Calculated properties

* amorphous SiO2 with a methylated surface, used as a model of SiOCH, having 2.8 Si-CH3 and 1.4 OH per square nanometer, reaction O-[C4H12NSi]* + MoO2Cl2 → O-MoOCl2(O[C4H12NSi])* at a full inhibitor layer of bis(dimethylamino)dimethylsilane (bound by SiMe2(NMe2)2 + H* → SiC4H12N* + C2H7N; 0.7 per nm²), surface cell area 1.45 nm², p = 10 Pa: transition-state theory on r2SCAN+rVV10 (remark: not checked against measurements; from a constrained structure, not a true saddle; one patch of a glass that a learned potential made; the product can fall back, so it assumes a further step that takes 1 s; the slab may have a lower form; with estimated vibrations) log10 of the net rate per site in s⁻¹, ignoring competing reactions (250 °C) -11.6, log10 of the net rate per site in s⁻¹, ignoring competing reactions (400 °C) -10.2, log10 of the net rate per site in s⁻¹, ignoring competing reactions (550 °C) -10.7
* amorphous Si3N4 with 4.3 NH2 and 4.3 NH per 100 Å² of surface, reaction N-H* + Hf(NMe2)4 → N-Hf(NMe2)3* + HNMe2 (Hf(NMe2)4 = tetrakis(dimethylamido)hafnium) at a full inhibitor layer of butyltrihydroxysilane (bound by Si(nBu)(OH)3 + NH2* → SiC4H11O3* + NH3; 3.4 per nm²), surface cell area 1.16 nm², p = 10 Pa: transition-state theory on r2SCAN+rVV10 (remark: not checked against measurements; from a constrained structure, not a true saddle; its edge-sharing tetrahedra may be unusually reactive; one patch of a glass that a learned potential made; the final products' energy is unknown; the slab has a lower form; with estimated vibrations) log10 of the net rate per site in s⁻¹, ignoring competing reactions (150 °C) -77.9, log10 of the net rate per site in s⁻¹, ignoring competing reactions (250 °C) -64.3, log10 of the net rate per site in s⁻¹, ignoring competing reactions (350 °C) -55.0